B3LYP-D4/C-PCM with no outer waters predicts that [Mn(C2O4)(H2O)4] dissolved in water (octahedral, sextet, ligand bound by 2 carboxyl O; ligand, in any protonation state: oxalate) has a length of the bond between Mn and the carboxyl O of the ligand of 2.150 angstrom, a min. Mn–water bond length of 2.222 angstrom and a largest Mn–O_w bond distance of 2.258 angstrom.